{"compound": "cubic MoCo2Al", "space_group": "Fm-3m, #225", "method": "r2SCAN", "volume [Å³/atom]": 12.6}
{"compound": "MgCdSe2", "space_group": "P3m1", "method": "B3PW91", "computed widest gap near the Fermi level [eV]": 2.426, "computed gap between filled and empty levels [eV]": 2.426}
{"compound": "AgTlI2", "space_group": "I4/mcm", "system": "(100) surface, 4.1 Å film", "method": "r2SCAN", "ionization potential [eV]": 5.86}
{"compound": "NbMoSi2C4", "space_group": "P3m1", "system": "Ta substituting for Mo, 1 in 4", "method": "PBEsol", "density of states within about 0.4 eV of the Fermi level [states/eV per atom]": 0.409}
{"compound": "SrLa3Ti4O12", "space_group": "Pmm2", "system": "Cl substituting for O (site 2 of 6), 1 in 24", "method": "SevenNet-l3i5 (machine-learned potential)", "substitution energy [eV]": 4.37}
{"compound": "triclinic ordered NbWS2.5Se1.5", "space_group": "P1, #1", "system": "Cl_Se center (site 1 of 3), on 1 of 6 sublattice sites", "method": "rVV10", "substitution energy [eV]": 0.16}
{"compound": "La2Sn2O7", "space_group": "Fd-3m", "system": "Cd substituting for Sn, 1 in 8", "method": "PET-OMat-S+D3(BJ) (machine-learned potential)", "substitution energy [eV]": 5.20}
{"compound": "Ag2ZnSiS4", "space_group": "Pc", "system": "Cl substituting for S (site 2 of 4), 1 in 16", "method": "r2SCAN", "lattice constant a [Å]": 6.530, "lattice constant b [Å]": 6.531, "lattice constant c [Å]": 10.23, "change in volume per atom [%]": 2.151}
{"compound": "orthorhombic ordered Hf0.5Zr1.5N2O", "space_group": "Amm2, #38", "method": "HSE06", "computed band gap [eV]": 2.77}
{"compound": "rhombohedral ScBiO3", "space_group": "R-3, #148", "system": "neutral v_Sc center, 30-atom simulation cell", "method": "LAK", "computed widest gap near the Fermi level [eV]": 1.498, "computed gap between filled and empty levels [eV]": 0.380}
{"compound": "hexagonal dimagnesium germanide", "space_group": "P-62m, #189", "system": "(10-10) slab, thickness t = 12.3 Å", "method": "MS-B86bl", "remark": "doubtful: it includes the strain energy of another functional's geometry", "surface energy [J/m2]": 0.84}
{"compound": "rhombohedral InNiF6", "space_group": "R-3, #148", "method": "MACE-MPA-0 (machine-learned potential)", "volume [Å³/atom]": 14.2}
{"compound": "cubic copper(I) tetracyanoborate", "space_group": "P-43m, #215", "system": "Mo_Cu center, on 1 of 4 sublattice sites", "method": "PBEsol", "remark": "doubtful: the cell's symmetry or starting geometry may have kept it from a lower structure", "computed gap between filled and empty levels [eV]": 0.000}
{"compound": "monoclinic Ge2SnTe4", "space_group": "C2/m, #12", "system": "(110) slab, thickness t = 7.7 Å", "method": "r2SCAN", "computed band gap [eV]": 0.00}
{"compound": "orthorhombic Hf2TaMoSi2", "space_group": "Pmc21, #26", "system": "neutral v_Ta center, 24-atom simulation cell, with respect to the elemental phases", "method": "PBEsol", "formation energy [eV]": 3.42}
{"compound": "InAl2N2As", "space_group": "Cm", "system": "neutral N-on-As antisite (next to 3 Al and 1 In), 36-atom cell", "method": "LDA", "density of states within about 0.4 eV of the Fermi level [states/eV per atom]": 0.060}
{"compound": "cubic TiCr2", "space_group": "Fd-3m, #227", "system": "Ca_Ti center, on 1 of 8 sublattice sites", "method": "PBEsol", "density of states within about 0.4 eV of the Fermi level [states/eV per atom]": 0.880}
{"compound": "triclinic BaAg2GeSSe3", "space_group": "P1, #1", "system": "neutral v_Ag center (site 1 of 2), 32-atom simulation cell, with respect to the elemental phases", "method": "r2SCAN+rVV10", "remark": "doubtful: it includes the strain energy of another functional's geometry", "formation energy [eV]": 0.47}
{"compound": "tetragonal Rh2CoAl4", "space_group": "P4/mmm, #123", "system": "Ir_Rh center (site 1 of 2), on 1 of 8 sublattice sites", "method": "HSE06", "substitution energy [eV]": 0.11}
{"compound": "orthorhombic LaAuAl", "space_group": "Imm2, #44", "method": "r2SCAN", "formation energy [eV/atom]": -0.82}
{"compound": "hexagonal ordered In0.5Ga0.5Se0.5Te0.5", "space_group": "P63mc, #186", "system": "free-standing 2D crystal, 2-layer slab", "method": "HISS+SOC", "computed band gap [eV]": 2.02}
{"compound": "orthorhombic Cs2Li2HfSe4", "space_group": "C222, #21", "system": "Rb_Cs center, on 1 of 8 sublattice sites", "method": "r2SCAN+D3(BJ)", "remark": "doubtful: it includes the strain energy of another functional's geometry", "substitution energy [eV]": 0.18}
{"compound": "monoclinic HfPtSe2Te2", "space_group": "Cm, #8", "method": "HSE06+D3(BJ)", "remark": "doubtful: it includes the strain energy of another functional's geometry", "formation energy [eV/atom]": -0.80}
{"compound": "monoclinic Ag7In3", "space_group": "C2/m, #12", "system": "(100) slab, thickness t = 7.3 Å", "method": "HSE06", "remark": "doubtful: it includes the strain energy of another functional's geometry", "surface energy [J/m2]": 0.81}